Computed values

formula	space group	functional	result
Ga6AlInN8	Cm, no. 8	r²SCAN	mean distance from Al to its 4 nearest neighbours 1.912 Å; mean distance from In to its 4 nearest neighbours 2.102 Å
In8AlGaP2As8	Pm, no. 6	GGA-PBE	mean distance from Al to its 4 nearest neighbours 2.548 Å; mean distance from Ga to its 4 nearest neighbours 2.564 Å
GaAlIn2O6	Cm	GGA-PBE	mean distance from Al to its 4 nearest neighbours 1.941 Å; mean distance from In to its 4 nearest neighbours 2.104 Å
InAl2Ga3N6	P1	GGA-PBEsol	mean distance from Al to its 4 nearest neighbours 1.903 Å
GaAlO3	Cm, no. 8	GGA-PBE	mean distance from Al to its 4 nearest neighbours 1.857 Å
In6Al5GaP10As2	P1, no. 1	GGA-PBE	mean distance from Al to its 4 nearest neighbours 2.413 Å
AlIn3Se4	P1	r²SCAN+D3(BJ)	mean distance from Al to its 4 nearest neighbours 2.513 Å
AlGa2PAs2	P1, no. 1	GGA-PBEsol	mean distance from Al to its 4 nearest neighbours 2.425 Å
AlInGa6Sb6As2	Imm2	r²SCAN	mean distance from Al to its 4 nearest neighbours 2.630 Å
GaAlInB5N8	Pm, no. 6	GGA-PBEsol	mean distance from Al to its 4 nearest neighbours 1.825 Å; mean distance from In to its 4 nearest neighbours 2.022 Å
Al3InPAs3	Pmm2, no. 25	GGA-PBE	mean distance from Al to its 4 nearest neighbours 2.472 Å
Al6S7	P21/m	GGA-PBEsol	mean distance from Al to its 4 nearest neighbours 2.461 Å